{"compound": "low-density amorphous InGaZnO₄ (4.75 g/cm³)", "system": "O atom (bonded to 1 In, 1 Ga and 2 Zn at 1.94 to 2.18 Å), non-defective cell, melt-quench realization 8", "method": "r2SCAN", "remark": "such values missed their lab check; a learned potential made the glass", "quadrupole coupling C_Q of ¹⁷O [MHz]": -4.75, "field-gradient asymmetry η": 0.54}